[r²SCAN-D4//ωB97X-D3(BJ)] the gas-phase oxidative addition Ru(CH2CHCHCH2)(CO)2 + SiH4 → RuH(CH2CHCHCH2)(SiH3)(CO)2 (remark: the same calculation in ωB97M-V missed its lab check on activation energies; a far lower saddle may exist): ΔHTS (298 K, singlet, step 2 of 2, vs. separated reactants) = -79.5 kJ mol⁻¹
[HSE06 on r²SCAN geometries] amorphous InGaZnO4 (cooled at 3 K/ps), In atom (neighbours O at 2.04, 2.08, 2.17, 2.17 and 2.32 Å; nearest metal In at 3.15 Å; 4.93 Å from the defect) at an O vacancy (charge +1; the missing O was bonded to 1 In, 1 Ga and 2 Zn; nearest metals Zn at 1.9 Å, Ga at 2.0 Å, In at 2.5 Å, Zn at 2.9 Å and Ga at 3.7 Å) (remark: not checked against measurements; a learned potential made the glass; this method's Ga and In couplings were 30 to 70% too small in two measured radicals; the isotropic part lacks core polarization; this form is never the stable one in HSE06): isotropic part of the ¹¹⁵In hyperfine tensor = 109 MHz, ¹¹⁵In hyperfine interaction along the principal axis of weakest coupling = 106 MHz, intermediate-magnitude principal value of the ¹¹⁵In hyperfine tensor = 106 MHz, A_max(¹¹⁵In) (hyperfine principal value of largest magnitude) = 117 MHz
[rev-vdW-DF2] CH3C(O)CHC(CH2)O(a) → CH2C(O)CHC(CH2)O(a) + H(a) on the Ru(10-11) facet: transition-state C–H bond length for the bond being broken = 1.43 angstrom, imaginary frequency of the transition state (magnitude, rigid slab) = 786 cm^-1, net Bader charge on the adsorbate in the activated complex = -1.11 e, zero-point vibrational energy correction to the forward reaction barrier = -0.13 eV
[ωB97M-V//r²SCAN+rVV10] amorphous Si3N4 with 4.3 NH2 and 4.3 NH per nm², (cyclopentadienyl)tris(dimethylamido)hafnium adsorbed on a full inhibitor layer of acetic acid (bound by AcOH + NH2* → C2H3O2* + NH3; 4.3 per nm²), less one molecule per cell,, 1.16 nm² cell (remark: not checked against measurements; one patch of a glass that a learned potential made; the slab has a lower form): molecular E_ads, negative for exothermic adsorption = -1.11 eV
[DFT (PBEsol)] fcc Ir(111)/TaN(111)/fcc Ir(111) junction with 7 atomic layers of N-terminated rock-salt TaN, written from the bottom layer up, lattice-matched with 4:3:4 surface cells, strains up to 0.7%, close-packed rows misoriented by 30° at the lower interface and 30° at the upper, upper lead a twin of the lower (remark: the same calculation in r2SCAN missed its lab check; an idealized interface; a lower structure may exist): W_adh (TaN/upper Ir) = 1.70 J/m²
[detailed balance with unit sticking on RPBE//rev-vdW-DF2] CH3NH2 adsorbed on Ni/Si-terminated NiSi(010) (axes b < a < c) (remark: the same calculation in rev-vdW-DF2 missed its lab check on binding energies): common logarithm of the desorption rate coefficient k_des in s⁻¹ at 200 °C = 9.9, common logarithm of the desorption rate coefficient k_des in s⁻¹ at 300 °C = 11.0, common logarithm of the desorption rate coefficient k_des in s⁻¹ at 400 °C = 11.8
[r2SCAN meta-GGA] Ge (Fd-3m) doped with 0.463 at.% substitutional Ga (2.0×10²⁰ cm⁻³), ordered doping, neutral -43m-symmetry centers, lattice parameters constrained to those of the undoped r2SCAN crystal (remark: not checked against measurements): mean nearest-neighbour distance of gallium = 2.429 angstrom, Ga off-center displacement = 0.00 angstrom, mean undoped-host bond length at the substitution site = 2.458 angstrom
[r²SCAN ΔSCF on r²SCAN+rVV10 geometries] bare hexagonal La2O3(0001), surface O atom (bonded to 2 La, and to Hf of the adsorbate; 1.1 Å above the adsorbate-free surface's top heavy atom) beside the adsorbed product of the step Hf(NMe2)4 → Hf(NMe2)3* + NMe2*, coverage 0.83 per nm² (remark: its lab check passed, but had no case like this; the product may have lower forms; a little less sure, as it converged slowly): O 1s binding energy (referenced to the vacuum level of the adsorbate-free surface, calibrated to one measured line) = 533.32 eV
[r2SCAN meta-GGA] amorphous In-Ga-Zn-O (In:Ga:Zn = 3:2:1), Ga atom (bonded to 5 O; to 4 O without the defect; 2.51 Å from the defect) at interstitial H (charge -1; as a hydroxyl; nearest metals Zn at 2.5 Å, Ga at 2.5 Å, In at 2.7 Å, In at 2.8 Å and Ga at 3.0 Å) (remark: such values missed their lab check; a learned potential made the glass; metals trap two of the electrons, and in HSE06 such forms are almost never as stable as charge +1): C_Q(⁷¹Ga) = -17.3 MHz, electric field gradient asymmetry parameter = 0.34
[r²SCAN+rVV10 on rescaled rev-vdW-DF2 geometries] boron replacing one molybdenum atom 1.2 Å beneath the silicon-terminated (10-11) face of hexagonal MoSi2, boron relaxes away from the ideal site (remark: the same calculation in rev-vdW-DF2 missed its lab check on pure metals; a host atom moved far off its site; metastable, as the impurity lies lower away from the site; reference state: metastable, as the impurity lies lower away from the site): segregation energy relative to the equivalent site 4.6 Å below the surface (negative if this site is favored) = -2.03 eV
[r2SCAN meta-GGA] amorphous In-Ga-Zn-O (In:Ga:Zn = 1:3:2), O atom (bonded to 3 Ga and 1 Zn; 3.27 Å from the defect) at interstitial H (charge -1; as a hydroxyl; nearest metals Zn at 2.3 Å, Ga at 2.4 Å, Ga at 2.4 Å, In at 2.8 Å and In at 3.2 Å) (remark: not checked against measurements; a learned potential made the glass; metals trap two of the electrons, and in HSE06 such forms are almost never as stable as charge +1; includes a lasting rearrangement of the glass; without the cell's charged background, about 0.2 eV higher per unit of positive charge; with the core hole its sign may differ): initial-state O 1s core-level binding energy shift relative to the O average in the defect-free film = 0.87 eV, ΔEB(O 1s, initial state) with respect to the same site in the defect-free cell = 0.03 eV
[r2SCAN meta-GGA] RhAl (space group Pm-3m), interstitial Al (remark: not checked against measurements): effective defect formation energy in the stoichiometric compound at 300 °C = 7.95 eV
[HSE06 hybrid DFT] V_O complex with 2 N replacing 2 neighboring O, near the a-HfO2/a-In2O3 interface, in the amorphous HfO2, 0.0 Å away from interface 1 (remark: one site in one model): total spin magnetization in charge state +4 = 0.00 Bohr magnetons
[r2SCAN meta-GGA] amorphous In-Ga-Zn-O (In:Ga:Zn = 2:2:1), Ga atom (bonded to 4 O; 2.32 Å from the defect) at interstitial H (charge -1; as a hydroxyl; nearest metals Ga at 2.3 Å, In at 2.4 Å, In at 2.4 Å, Zn at 2.5 Å and Ga at 2.5 Å) (remark: such values missed their lab check; a learned potential made the glass; it may ionize in a larger cell; metals trap two of the electrons, and in HSE06 such forms are almost never as stable as charge +1): C_Q(⁷¹Ga) = 17.1 MHz, electric field gradient asymmetry parameter = 0.47
[HSE06 hybrid DFT] Ni adatom on free-standing penta-PdSe2 monolayer (remark: the carrier is lower when delocalised; such values missed their lab check): (1+/0) level relative to the valence band maximum = -0.40 eV, (1+/0) level's depth below the conduction band minimum = 2.61 eV, vacuum-aligned ε(+1/0) = -6.37 eV
[scalar-relativistic PBE0] two-atom system of uncharged B and Rb in free space, lowest-energy state found, zero impact parameter, as a function of c.m. collision energy (remark: not checked against measurements): distance of closest approach at 1000 eV = 0.3687 angstrom, distance of closest approach at 3000 eV = 0.221 angstrom